DFT results

According to r²SCAN+rVV10, tetragonal SrLaBi (space group P4/nmm, tetragonal) has a resistivity times mean free path of 36.4 ×10⁻¹⁶ Ω m², a lowest plasma frequency of 0.73 eV, a highest plasma frequency of 2.78 eV, a resistivity times mean free path along best axis of 25.6 ×10⁻¹⁶ Ω m² and a resistivity times mean free path along worst axis of 236 ×10⁻¹⁶ Ω m².
According to r²SCAN shifted to the HSE06 gap, orthorhombic Na2CaRuO4 (space group Imma, orthorhombic) has a calculated onset above band gap of 0.69 eV, an onset of direct absorption at 10 per μm of 3.27 eV, a direct absorption at 589 nm of 0.00 per μm and an efficiency of an ideal solar cell 0.5 μm thick by direct absorption of 3.5 %.
According to DFT-r2SCAN, triclinic Sr4(BO3)2(O2) (space group P-1, triclinic) has an energy above hull of 53 meV/atom, a cohesive energy of 5.85 eV/atom and a density of 4.00 g/cm³.
At the DFT-r2SCAN level, cubic BaCeO3 shows a distance to the next valence band of 0.00 eV.
At the DFT-r2SCAN level, monoclinic La8MgCo2 (space group C2/m, monoclinic) shows a magnetisation of 0.026 T and a spin polarisation at Fermi level of 0.0 %.
According to r²SCAN+rVV10, rhombohedral Rb2SrCdI6 (space group R-3, rhombohedral) has an electrons per atom (filled shells, Rb 4p) of 6.0, a band centre from the valence band top (filled shells, Rb 4p) of -9.83 eV, an electrons per atom (filled shells, Cd 4d) of 10, a band centre from the valence band top (filled shells, Cd 4d) of -7.65 eV, an electrons per atom (filled shells, I 5p) of 5.7 and a band centre from the valence band top (filled shells, I 5p) of -1.00 eV.
According to DFT-r2SCAN, tetragonal RhPd3Pt4 (space group I4/mmm, tetragonal) has a mean Bader charge (Rh) of 0.26 e, a mean Bader charge (Pd) of 0.12 e and a mean Bader charge (Pt) of -0.16 e.
At the DFT-r2SCAN level, orthorhombic Ba2PtAuIn4 (space group Amm2, orthorhombic) shows a mean Bader basin volume (Ba) of 28.8 Å³, a mean Bader basin volume (Pt) of 28.2 Å³, a mean Bader basin volume (Au) of 28.4 Å³ and a mean Bader basin volume (In) of 27.4 Å³.